Computed values

Crystal; Space group; Case; Theory; Surface energy per unit area [J m-2]
(111)-oriented intermetallic MnFe₁₄Al surface; Cmmm; -; DFT-r2SCAN; 2.37
(202̄1)-oriented Cs₂Ga₆Ge₃Te₁₄ surface; P3̄m1; -; r2SCAN+rVV10; 0.39
perovskite BaZrS3; Pnma; (001) surface; r2SCAN+rVV10; 0.76
(102)-oriented Hg₂SnSiAs₄ surface; I4̄; -; r2SCAN+rVV10; 0.65
(100)-oriented Sr₄GeN₄ surface; P2₁/c; -; DFT-r2SCAN; 0.92
(213̄0)-oriented Fe₆Ge₂B surface; P6̄2m; -; DFT-r2SCAN; 1.80
(010)-oriented KLi₂BO₃ surface; Pnma; -; r2SCAN+rVV10; 0.56
(001)-oriented intermetallic Mn₃Co₄Sn surface; I4/mmm; -; DFT-r2SCAN; 1.85